crystal, case, theory, remark, defect level (0/-1) measured from the valence band edge of monoclinic HfO2 [eV]
"O-deficient site (V_O) with 2 F added, close to the monoclinic HfO2(001)/a-SiO2 interface", "z = 1.5 Å into m-HfO2, with z = 0 at interface 1", r2SCAN meta-GGA, one site in one model; one charge is only metastable; the same calculation in HSE06 missed its lab check, 4.84